At the DFT (PBE) level, W2NiAl5 (P4/mmm) shows a max. atomic spin moment ms of 0.230 μ_B.
At the DFT (PBE) level, the IrRhZnGe (110) surface (F-43m) (8.6 Å thick) shows a DOS near EF (about ±0.2 eV) of 0.521 states/eV per atom.
According to DFT (LDA), the (010) surface of C54 TiGe2 (Fddd) (6.4 Å film) (remark: doubtful: it includes the strain energy of another functional's geometry) has a γ_surf of 1.53 J m⁻².
At the optB86b-vdW level, a Sb dopant on a Se site (SbSe) in MoSeTe (P-6m2) (1 out of 8) (remark: doubtful: it includes the strain energy of another functional's geometry) shows a substitution energy E_sub of 1.65 eV.
At the PET-OMat-S (machine-learned potential) level, Li2Fe2PSb (P4mm) shows a mean atomic volume of 15.5 Å3/atom.
According to DFT (r2SCAN), a Sn dopant on an Al site (SnAl) (site 1 of 7) in Al7P2As5 (R3m) (1 out of 21) has a calculated widest DOS gap near the Fermi level EF of 1.423 eV and a calculated highest occupied to lowest unoccupied eigenvalue gap of 0.000 eV.
At the DFT (r2SCAN) level, WCrGe2Si2 (Amm2) shows a calculated energy gap of 0.00 eV.
At the DFT (LDA) level, an isolated sheet of PbSn2O3 (P21/m) (2-layer stack) shows a valence band maximum below the vacuum level of 4.17 eV.
At the DFT (PBE) level, the Mg4PdZn (100) surface (C2/m) (20.1 Å thick) shows a DOS near EF (about ±0.2 eV) of 0.353 states/eV per atom.
According to AM05, corundum-type Ti2O3 (R-3c) (remark: doubtful) has a DOS near EF (about ±0.4 eV) of 0.466 states/eV per atom.
At the rVV10 level, InSbSe3 (R3m) shows a hole eff. mass (directional harmonic avg.) of 0.364 m_0.
At the hybrid DFT (HSE06) level, LiSbSeS (Pm) shows a calculated energy gap of 0.31 eV.
According to DFT (PBE), a neutral Ir-on-In antisite (12-fold site) in LaIrIn5 (P4/mmm) (28-atom cell) has a mean radial displacement of the defect's first coordination shell (positive outward) of -0.116 angstrom and a maximum host-atom displacement of 0.170 angstrom.
At the DFT (r2SCAN) level, an isolated sheet of TiHf2S6 shows a valence band maximum below the vacuum level of 6.41 eV.
At the DFT (PBEsol) level, Na4ClF3 (Pm-3m) (remark: doubtful: the cell and its end members may not have kept one structure) shows a formation energy referenced to the Fm-3m phases of NaF and NaCl of 119.4 meV atom⁻¹.
In experiments on GaSb (zinc blende, F-43m), the electron affinity is 4.06 eV. At the DFT (PBEsol) level, the wurtzite gallium(III) antimonide (11-20) surface (P63mc) (10.8 Å thick) shows an electron affinity (EA) of 3.89 eV.
At the DFT (PBEsol) level, HfZr2O6 (C2) shows a lattice parameter a of 10.67 angstrom, a b lattice parameter of 6.191 angstrom, a c of 6.780 angstrom, a D_calc of 3.389 g cm⁻³, an average nearest-neighbor distance of 1.946 angstrom and a lattice parameter β (conventional cell) of 90.00 degrees.
According to DFT (PBEsol), Hf3O8 (Cmmm) (remark: doubtful: it includes the strain energy of another functional's geometry) has a formation enthalpy of -2.46 eV per atom.
According to PBE+D3, the NaIn2 (10-11) surface (P6/mmm) (8.3 Å thick) has a work function of 3.26 eV.
According to PBE+D3(BJ), a neutral As monovacancy (VAs) (site 4 of 7) in Ga4Al3As7 (Cm) (cell size N_atoms = 28) has a calculated widest DOS gap near the Fermi level EF of 0.289 eV and a calculated highest occupied to lowest unoccupied eigenvalue gap of 0.000 eV.
At the DFT (LDA) level, a neutral Ge vacancy (site 7 of 8) in Ge2Si (P3m1) (48-atom cell, Ge-rich) (remark: doubtful: it includes the strain energy of another functional's geometry) shows a formation energy of 2.30 eV.
At the DFT (r2SCAN) level, the Sr2TiSnO6 (100) surface (P4/mbm) (11.3 Å thick) shows a valence band maximum below the vacuum level of 6.53 eV.
At the DFT (PBEsol) level, ZnCd3Te4 (P-43m) (remark: doubtful: it includes the strain energy of another functional's geometry) shows a formation energy referenced to the F-43m phases of CdTe and ZnTe of 6.699 meV atom⁻¹.
At the rev-vdW-DF2 level, Pb3S2Se (P-3m1) (remark: doubtful: it includes the strain energy of another functional's geometry) shows a formation enthalpy of -0.63 eV per atom.
According to DFT (PBE), SiGe (P-3m1) has a lattice parameter a of 3.951 angstrom and a c of 6.527 angstrom.
According to WC, VCo4Ni3Si4 (Pm) has a DOS near EF (about ±0.4 eV) of 0.815 states/eV per atom.
At the PBE0@PBE level, an isolated sheet of HfSSe (Cm) (1 ML) shows a calculated energy gap of 2.35 eV.
According to DFT (PBEsol), the B1 yttrium monoselenide (001) surface (8.5 Å thick) has a γ_surf of 0.54 J m⁻².
At the DFT (PBEsol) level, TiGe2O6 (C2) shows a lattice parameter a of 9.524 angstrom, a b lattice parameter of 4.985 angstrom, a c of 5.780 angstrom, a D_calc of 3.500 g cm⁻³, an average nearest-neighbor distance of 1.754 angstrom and a lattice parameter β (conventional cell) of 91.48 degrees.
At the DFT (PBEsol) level, the β-TaNO (001) surface (P21/c) (5.2 Å thick) (remark: doubtful: it includes the strain energy of another functional's geometry) shows a γ_surf of 1.69 J m⁻².
According to DFT (PBEsol), RuCoNiPt2Al5 (Amm2) has a magnetic moment of 0.10 Bohr magnetons per atom.
At the DFT (PBEsol) level, a neutral Ge monovacancy (VGe) (site 3 of 3) in SiGe5 (I-4m2) (cell size N_atoms = 30) shows a mean radial displacement of the defect's first coordination shell (positive outward) of -0.442 angstrom and a maximum host-atom displacement of 0.547 angstrom.